Simulation summary

Q: What does DFT-LDA give for Ni<sub>2</sub>ZnGe (space group Fm-3m)?
A: The D(E) averaged from about 0.4 eV below to about 0.4 eV above E<sub>F</sub> is 0.516 states/eV per atom.

Q: What does RPBE give for Ba<sub>4</sub>AlFeNb<sub>2</sub>O<sub>12</sub> (space group Amm2)?
A: The largest local magnetic moment (spin contribution) is 3.927 μ_B.

In the lab, Pb (Fm-3m) shows a work function of 4.06 eV (photoelectric).
Q: What does DFT (PBEsol) give for the (0001) surface of hcp Pb (space group P63/mmc) (8.8 Å film)?
A: The E<sub>vac</sub> − E<sub>F</sub> is 4.17 eV.

Q: What does rev-vdW-DF2 give for BiSb<sub>3</sub>Se<sub>3</sub>Te<sub>3</sub> (space group Cm)?
A: The lattice constant a is 7.294 angstrom, the b lattice parameter is 4.211 angstrom and the c-axis length is 19.86 angstrom.

Q: What does PBE+D3(BJ) give for a fluorine atom occupying a sulfur lattice site (site 2 of 3) in ordered WS<sub>1.5</sub>Se<sub>0.5</sub> (space group P-3m1) (with 5.56% fluorine) (remark: doubtful)?
A: The total spin magnetic moment of the cell is 0.465 μ_B and the largest local magnetic moment (spin contribution) is 0.090 μ_B.

Q: What does DFT (PBE) give for a (11-20) slab of AuCrO<sub>2</sub> (space group R-3m) (7.6 Å thick layer)?
A: The magnetic moment per atom is 0.75 μB/atom.

Experiment gives Fe2B (I4/mcm) a = 5.109, c = 4.248 Å (CuAl2 type) and a density of 7.43 g/cm³.
Task: estimate the DFT (PBEsol) result for Fe<sub>2</sub>B (iron hemiboride) (space group I4/mcm).
Answer: lattice constant a 4.984 angstrom, c-axis length 4.157 angstrom, crystallographic density D<sub>x</sub> 7.881 g cm⁻³, mean NN distance 2.113 angstrom and minimum atomic pair distance r<sub>min</sub> 2.078 angstrom

Task: estimate the TPSS result for a (001) thin film of ordered Zr<sub>0.5</sub>Ti<sub>0.5</sub>O<sub>2</sub> (~8 Å slab cut parallel to {001} of the tetragonal parent structure, with S occupying the outermost O sites).
Answer: calculated energy gap 1.54 eV

Q: What does r2SCAN+D3(BJ) give for HfZrGe2O8 (space group Pm)?
A: The V/N is 11.2 Å3/atom.

Q: What does DFT (PBEsol) give for a neutral nitrogen monovacancy (next to 2 Mo and 4 W) in ordered W<sub>0.5</sub>Mo<sub>0.5</sub>N (space group Pmm2) (pure-element reservoirs, 32-atom supercell)?
A: The defect formation enthalpy ΔH<sub>f</sub> is 0.38 eV.

Q: What does HSE06@PBE give for PbSnO<sub>2</sub> (space group P4mm)?
A: The calculated energy gap is 1.23 eV.

Task: estimate the DFT (PBE) result for Cd<sub>2</sub>Al<sub>3</sub>CrS<sub>8</sub> (space group R-3m).
Answer: K<sub>0</sub> 80 GPa

Task: estimate the PBE0@PBE result for Cd2TeS (space group P-4m2).
Answer: calculated energy gap 1.90 eV

Task: estimate the MACE-MPA-0 (machine-learned potential) result for Hf3TiO8 (space group I-42m).
Answer: V/N 11.1 Å3/atom

Task: estimate the DFT (PBE) result for ordered Mg<sub>0.5</sub>Zn<sub>0.5</sub>O (space group P4/mmm).
Answer: highest zone-center phonon frequency of the computed cell 479.8 1/cm and ΔE<sub>mix</sub> vs. Fm-3m ZnO and Fm-3m MgO -11.83 meV atom⁻¹

Task: estimate the PET-OMat-S+D3(BJ) (machine-learned potential) result for a two-dimensional crystal of ordered BiBr<sub>0.5</sub>I<sub>2.5</sub> (space group Cm) (layer count 1).
Answer: cleavage energy E<sub>cl</sub> 0.18 J/m²

Q: What does DFT (PBE) give for a (100) film of IrTe2 (about 10 Å thick)?
A: The E<sub>vac</sub> − E<sub>F</sub> is 4.72 eV.

Q: What does revTPSS give for a neutral O vacancy (next to 1 Ge) in Hf2GeSiO8 (space group I-4) (24-atom cell)?
A: The calculated largest gap near E<sub>F</sub> is 3.242 eV and the calculated energy of the lowest unoccupied state relative to the highest occupied state is 3.242 eV.

Task: estimate the DFT-LDA result for a (010) slab of WTiO<sub>4</sub> (space group Cmmm) (6.9 Å thick layer).
Answer: E<sub>vac</sub> − E<sub>F</sub> 5.56 eV

Task: estimate the DFT-LDA result for full-Heusler Ni<sub>2</sub>MnSn.
Answer: D(E) averaged from about 0.2 eV below to about 0.2 eV above E<sub>F</sub> 0.704 states/eV per atom, Fermi velocity averaged over the Fermi surface 4.059 10⁵ m/s, electron spin polarization in an energy window around E<sub>F</sub> -30.51 % and largest local magnetic moment (spin contribution) 3.280 μ_B

Q: What does MACE-MPA-0 (machine-learned potential) give for MgNiF<sub>4</sub> (space group Cmmm)?
A: The K<sub>0</sub> is 102 GPa.

Task: estimate the DFT (PBE) result for a (10-10) thin film of MoC (molybdenum monocarbide) (t ≈ 10 Å, outermost C atoms replaced with As).
Answer: mean NN distance 2.189 angstrom, vertical distance between the top and bottom atoms 10.71 angstrom and first-neighbor distance from a substitutional site to the film's host atoms 2.663 angstrom

Task: estimate the DFT (PBEsol) result for SrPbTi<sub>2</sub>O<sub>6</sub> (space group Fm-3m).
Answer: K<sub>0</sub> 188 GPa

Q: What does HSE06 hybrid DFT give for a (11-20) slab of ordered In<sub>0.5</sub>Ga<sub>0.5</sub>Sb (space group P3m1) (9.1 Å thick layer)?
A: The E<sub>vac</sub> − E<sub>VBM</sub> is 5.13 eV.